Simulation summary

InGa25N4 [R-3m] was studied in DFT (r2SCAN), where its bulk modulus equals 73 GPa.